Computed values

* zinc gallium selenide (ZnGa2Se4) in P-42m, Ge_Ga center, 1/8 substitution: SCAN+rVV10 M_tot per cell 0.925 μB, largest single-site spin moment (m_max) 0.122 μB
* KLiS in P4/nmm, (100) surface, 4.3 Å film: r2SCAN+rVV10 electron affinity χ 0.90 eV
* magnesium germanium nitride (MgGeN2) in I-42d, (110) facet, film 8.3 angstroms in thickness: r²SCAN surface energy γ 1.94 J m-2
* YScCu in P31m, neutral Sc vacancy, 27-atom cell: BEEF-vdW mean density of states in a window of roughly ±0.4 eV centred on EF 1.008 states/eV per atom
* ordered AgCNTe0.5S0.5 in Pmn2_1: M06-SX (remark: doubtful: it includes the strain energy of another functional's geometry) mixing enthalpy with respect to Pnnm AgCNS and Pnnm AgCNTe 15.04 meV/atom
* Fe5Co6Al(001) in Immm, film 17.9 angstroms in thickness: PBEsol surface energy γ 2.77 J m-2
* AgCu2PS4 in Pmn2_1, Sb_P center, 1/4 substitution: vdW-DF3-opt1 (remark: doubtful: it includes the strain energy of another functional's geometry) energy of substitution 0.90 eV
* LiYF4 in I41/a, (001) surface, 13.3 Å film: MGGAC electron affinity χ 1.17 eV
* Y3PtAl3Ge2 in P-62m, (10-10) surface, 6.0 Å film: HISS+SOC mean density of states in a window of roughly ±0.2 eV centred on EF 0.250 states/eV per atom
* Heusler NbCo2Al in Fm-3m, Ga substituting for Al, 1 in 8: MACE-MPA-0 (machine-learned potential) energy of substitution 0.38 eV
* VFeGa in I4mm: MACE-MPA-0 (machine-learned potential) bulk elastic modulus 138 GPa
* HfNi4Si2 in P4_2/mnm, neutral Hf_Ni center, vs. pure elements, 28 atoms/cell: AM05 (remark: doubtful: it includes the strain energy of another functional's geometry) energy of formation 0.94 eV
* TiNiSb in F-43m, Cu substituting for Ni, 1 in 8: LDA (remark: doubtful: it includes the strain energy of another functional's geometry) energy of substitution 1.53 eV
* A-type yttrium(III) oxide in P-3m1: evGW0@r2SCAN computed widest DOS gap near the Fermi level EF 6.077 eV, computed gap between the highest occupied and lowest unoccupied levels 6.077 eV [experimental value: Y2O3 (Ia-3): band gap = 5.6 eV (approximate)]
* La3Ir8In in R3m, Sn_In center, 1/4 substitution: vdW-DF mean density of states in a window of roughly ±0.4 eV centred on EF 0.889 states/eV per atom
* IrRhNi2 in I-4m2, Au_Rh center, 1/9 substitution: r2SCAN+SOC (remark: doubtful: it includes the strain energy of another functional's geometry) energy of substitution 1.05 eV